GFN1-xTB (tight binding) run on Ge6 Si5 Sn1 [Pm, #6] (remark: doubtful) finished: CBM effective mass = 0.34 m_e
GGA-PBE run on Al2BAs3 [P3m1] (remark: doubtful: the gap is so narrow that the bands may be inverted) finished: CBM effective mass = 0.10 m_e
GGA-PBEsol run on Cd2ZnTe3 [I-4m2], -3% uniaxial strain along [001], other dimensions held finished: CBM effective mass = 0.07 m_e
r2SCAN+rVV10 run on TiPtS4 [C2/m], on the lattice of ZrPtS4 finished: CBM effective mass = 0.52 m_e
GGA-PBE run on ordered Hf₀.₅Zr₀.₅O₂ [P-4m2, #115], -2% [100] uniaxial strain finished: CBM effective mass = 0.88 m_e
GGA-PBE run on Cd4SeTe3 [P3m1], +1% biaxial strain in the (0001) plane finished: CBM effective mass = 0.04 m_e
rSCAN run on ordered Sn₀.₂Si₀.₈C [P3m1, #156], +4.5% uniaxial deformation along [11-20], cell otherwise fixed finished: CBM effective mass = 0.45 m_e
r²SCAN run on Li5TaO5 [C2/m] (remark: doubtful) finished: CBM effective mass = 0.95 m_e
GGA-PBEsol run on Ga1 N3 Y2 [P3m1, #156] finished: CBM effective mass = 0.28 m_e
GGA-PBE run on ordered Sn₀.₇₅Si₀.₂₅O₂ [P2, #3] finished: CBM effective mass = 0.17 m_e
PW91 run on K1 Lu1 Se1 Te1 [Pmm2, #25] finished: CBM effective mass = 0.41 m_e
r²SCAN run on ordered InSe₀.₇₅S₀.₂₅ [P3m1, #156] finished: CBM effective mass = 0.12 m_e